{"formula": "a-SiO2 surface at a coverage of 4.1 OH/nm²", "case": "band of the antisymmetric deformation of CH3 bonded to O (6 modes per cell) at the reacting site after the step O-H* + Si(nPr)(OMe)3 → O-Si(OMe)3* + C3H8, 1.5 nm² cell", "xc": "rev-vdW-DF2", "remark": "such values missed their lab check in r2SCAN+rVV10; one small patch, and a learned potential made the glass; the product may have lower forms", "harmonic wavenumber (intensity-weighted mean) [cm-1]": 1444}
{"formula": "clean, 2×1-reconstructed (001) face of silicon", "case": "band of the Ge-H stretch of GeH2 bonded to Ge (the lower in wavenumber of 2 such; one mode per cell) at the reacting site after the step Ge2H6(g) → Ge2H5* + H* (at the two atoms of one dimer (bare Si and bare Ge)), 2.4 nm² cell", "xc": "r²SCAN+rVV10", "remark": "the product may have lower forms", "harmonic wavenumber [cm-1]": 2068, "anharmonic wavenumber (Morse estimate) [cm-1]": 1975, "harmonic wavenumber with D in place of H [cm-1]": 1471}